Computed values

Task: estimate the HISS result for V_O–H complex near the a-HfO$_{2}$/a-InGaZn$_{4}$O$_{7}$ interface (z = 0.9 Å into amorphous InGaZn$_{4}$O$_{7}$, with z = 0 at interface 2) (remark: one site in one model; the glass itself may hold the carrier; the passivant doesn't stay bonded at the defect; a nearby site is lower; a lower state of another sort isn't counted; includes a wider rearrangement of the stack; the same calculation in HSE06 missed its lab check).
Answer: E$_{t}$ − E$_{v}$ (+2/+1), a-InGaZn$_{4}$O$_{7}$ 3.34 eV

Q: What does TASK give for missing O atom near the interface of amorphous Al$_{2}$O$_{3}$ with amorphous InGaZn$_{4}$O$_{7}$ (within a-Al$_{2}$O$_{3}$, 3.0 Å beyond interface 1, first shell of 3 Al) (remark: one site in one model; a metastable level in HSE06; includes a wider rearrangement of the stack; not converged with the cell's size; the same calculation in HSE06 missed its lab check)?
A: The E$_{t}$ − E$_{v}$ (+1/0), a-InGaZn$_{4}$O$_{7}$ is 1.91 eV.